Computed values

DFT (r2SCAN) gives ScPtGaGe in Cmc21 a Vzz(Pt) of 10.9 ×10²¹ V/m² and a ηQ(Pt) of 0.08.
DFT (r2SCAN) predicts that CoNi5Pt6 in Cmmm has a Vzz(Co) of 3.32 ×10²¹ V/m², a ηQ(Co) of 0.12, an abs(CQ) for Co of 33.8 MHz and a highest Co NQR frequency of 7.22 MHz.
DFT (r2SCAN) predicts that RbPaIrO6 in Imma has a Vzz(Ir) of 11.4 ×10²¹ V/m² and a ηQ(Ir) of 0.20.
r²SCAN+U+rVV10 predicts that KFeAuI5 in C2/c has a Vzz(Au) of -33.6 ×10²¹ V/m², a ηQ(Au) of 0.23, an abs(CQ) for Au of 445 MHz and a highest Au NQR frequency of 224 MHz.
DFT (r2SCAN) gives IrCuCdH6 in C2 a Vzz(Ir) of 16.7 ×10²¹ V/m², a ηQ(Ir) of 0.14, an abs(CQ) for Ir of 330 MHz and a highest Ir NQR frequency of 166 MHz.
DFT (r2SCAN) predicts that CaPtAl4Ge2 in R-3m has a Vzz(Pt) of -18.6 ×10²¹ V/m² and a ηQ(Pt) of 0.00.
DFT (r2SCAN) predicts that Ta2VIr in P42/mmc has a Vzz(Ir) of 8.13 ×10²¹ V/m², a ηQ(Ir) of 0.31, an abs(CQ) for Ir of 160 MHz and a highest Ir NQR frequency of 81.5 MHz.
DFT (r2SCAN) gives KAuO in I4/mmm a Vzz(Au) of -42.4 ×10²¹ V/m² and a ηQ(Au) of 0.16.
DFT (r2SCAN) gives Y2HfIr4Si3 in P-4m2 a Vzz(Hf) of 8.60 ×10²¹ V/m², an abs(CQ) for Hf of 701 MHz and a highest Hf NQR frequency of 150 MHz.
DFT (r2SCAN) gives Sc6AuSb2 in P-62m a Vzz(Au) of 11.8 ×10²¹ V/m², a ηQ(Au) of 0.00, an abs(CQ) for Au of 156 MHz, a highest Au NQR frequency of 78.2 MHz and a Vzz(Sb) of 0.57 ×10²¹ V/m².
DFT (r2SCAN) gives YMg2Au in Cmcm a Vzz(Au) of 6.83 ×10²¹ V/m², a ηQ(Au) of 0.33, an abs(CQ) for Au of 90.3 MHz and a highest Au NQR frequency of 45.9 MHz.
DFT (r2SCAN) gives YAuSe2 in Pc a Vzz(Au) of -26.9 ×10²¹ V/m², a ηQ(Au) of 0.73, an abs(CQ) for Au of 356 MHz and a highest Au NQR frequency of 193 MHz.
DFT (r2SCAN) gives Sr3Au6Sn2Si in P-3m1 a Vzz(Au) of -31.0 ×10²¹ V/m², a ηQ(Au) of 0.20, an abs(CQ) for Au of 410 MHz and a highest Au NQR frequency of 206 MHz.
DFT (r2SCAN) predicts that La3Pt in Pnma has a Vzz(Pt) of 26.8 ×10²¹ V/m² and a ηQ(Pt) of 0.23.
DFT (r2SCAN) gives VWRhPt in Pmmm a Vzz(Pt) of -4.35 ×10²¹ V/m² and a ηQ(Pt) of 0.91.
r²SCAN+rVV10 predicts that LaPtBi in P63mc has a Vzz(Pt) of 19.9 ×10²¹ V/m² and a ηQ(Pt) of 0.00.
r²SCAN+rVV10 gives Ca2PtGa in R3m a Vzz(Pt) of 27.0 ×10²¹ V/m² and a ηQ(Pt) of 0.00.
DFT (r2SCAN) gives Pt2TiAl in Pmmn a Vzz(Pt) of 2.01 ×10²¹ V/m² and a ηQ(Pt) of 0.45.
DFT (r2SCAN) predicts that HfRhIr2 in P4/mmm has a Vzz(Ir) of -5.11 ×10²¹ V/m², a ηQ(Ir) of 0.54, an abs(CQ) for Ir of 101 MHz and a highest Ir NQR frequency of 52.7 MHz.
DFT (r2SCAN) gives ScPtGa5 in P4/mmm a Vzz(Pt) of 4.24 ×10²¹ V/m² and a ηQ(Pt) of 0.00.
DFT (r2SCAN) gives Sr2AgAu in Amm2 a Vzz(Au) of 12.6 ×10²¹ V/m², a ηQ(Au) of 0.56, an abs(CQ) for Au of 166 MHz and a highest Au NQR frequency of 87.4 MHz.
DFT (r2SCAN) predicts that IrPd2Ga2 in Cmmm has a Vzz(Ir) of 4.55 ×10²¹ V/m², a ηQ(Ir) of 0.51, an abs(CQ) for Ir of 89.8 MHz and a highest Ir NQR frequency of 46.8 MHz.
r²SCAN+rVV10 gives HgN2F2 in C2/m a Vzz(Hg) of 21.5 ×10²¹ V/m², a ηQ(Hg) of 0.07, an abs(CQ) for Hg of 202 MHz and a highest Hg NQR frequency of 101 MHz.
DFT (r2SCAN) gives MgIn2IrO6 in R3 a Vzz(Ir) of -31.3 ×10²¹ V/m² and a ηQ(Ir) of 0.22.